{"formula": "monoclinic B6 Fe3 Tb4", "sg": "C2/m, #12", "case": "(110)-oriented surface, top layer a half-occupied layer of B, then Tb, Tb, 2 B and Fe", "xc": "DFT-r2SCAN", "outer atoms move out from slab middle (B) [Å]": -0.14}
{"formula": "tetragonal B2 Ba1 Rh2", "sg": "I4/mmm, #139", "case": "(101)-oriented surface, top layer B, then Rh", "xc": "DFT-r2SCAN", "outer atoms move out from slab middle (B) [Å]": -0.13}
{"formula": "monoclinic Ba1 Bi1 Pd2 Sn1", "sg": "P21/m, #11", "case": "(010)-oriented surface, top layer Ba1 Bi1 Pd2 Sn1, then Ba1 Bi1 Pd2 Sn1", "xc": "r2SCAN+rVV10", "outer atoms move out from slab middle (Ba) [Å]": -0.01, "outer atoms move out from slab middle (Sn) [Å]": 0.11, "outer atoms move out from slab middle (Bi) [Å]": 0.21}
{"formula": "CoPt4", "sg": "I4/mmm", "case": "(105) surface, ending in CoPt4 over CoPt4", "xc": "DFT-r2SCAN", "outer atoms move out from slab middle (Co) [Å]": -0.12}
{"formula": "orthorhombic C7H6NNaO3S2", "sg": "P212121, #19", "case": "(001)-oriented surface, top layer H, then CH", "xc": "r2SCAN+rVV10", "outer atoms move out from slab middle (H) [Å]": 0.05}
{"formula": "triclinic C2H20CuLi2N6O22P6", "sg": "P-1, #2", "case": "(100)-oriented surface, top layer H2O, then O", "xc": "r2SCAN+rVV10", "outer atoms move out from slab middle (O) [Å]": -0.01}
{"formula": "orthorhombic P2 Zr1", "sg": "Pnma, #62", "case": "(210)-oriented surface, top layer Zr, then 2 P", "xc": "DFT-r2SCAN", "outer atoms move out from slab middle (Zr) [Å]": -0.36}
{"formula": "tetragonal Cu2 Fe1 Se4 Si1", "sg": "I-42m, #121", "case": "(101)-oriented surface, top layer a half-occupied layer of Fe, then Se", "xc": "DFT-r2SCAN", "outer atoms move out from slab middle (Fe) [Å]": -2.29}
{"formula": "tetragonal Si2 Te1 Zr5", "sg": "I4/mcm, #140", "case": "(001)-oriented surface, top layer a half-occupied layer of Te, then 2 Zr", "xc": "DFT-r2SCAN", "outer atoms move out from slab middle (Te) [Å]": -0.12}
{"formula": "monoclinic Ba2 Cd2 Sb3", "sg": "C2/m, #12", "case": "(111)-oriented surface, top layer Ba, then Cd", "xc": "r2SCAN+rVV10", "outer atoms move out from slab middle (Ba) [Å]": -0.34}
{"formula": "VO2(M1)", "case": "(11-1)-oriented surface, top layer O, then V2O2", "xc": "DFT-r2SCAN", "outer atoms move out from slab middle (O) [Å]": 0.12}
{"formula": "monoclinic Al4 Cd1 O7", "sg": "C2/c, #15", "case": "(111)-oriented surface, top layer Cd, then Al", "xc": "DFT-r2SCAN", "outer atoms move out from slab middle (Cd) [Å]": -0.09}
{"formula": "orthorhombic Ba1 F4 O1 Ti1", "sg": "Pbcm, #57", "case": "(010)-oriented surface, top layer 3 F, then Ba", "xc": "DFT-r2SCAN", "outer atoms move out from slab middle (F) [Å]": -0.02}
{"formula": "monoclinic Co2 Mg1 O8 P2", "sg": "P21/c, #14", "case": "(011)-oriented surface, top layer O, then Co, O, P and O", "xc": "r2SCAN+U", "outer atoms move out from slab middle (O) [Å]": -0.14}
{"formula": "rhombohedral Co1 O6 Sr4", "sg": "R-3c, #167", "case": "(11-20)-oriented surface, top layer 2 Sr, then 2 O", "xc": "r2SCAN+U", "outer atoms move out from slab middle (Sr) [Å]": -0.23}
{"formula": "hexagonal Pt2 Sn1 Tb1", "sg": "P63/mmc, #194", "case": "(10-10)-oriented surface, top layer a half-occupied layer of Sn, then TbPt2", "xc": "DFT-r2SCAN", "outer atoms move out from slab middle (Sn) [Å]": 0.04}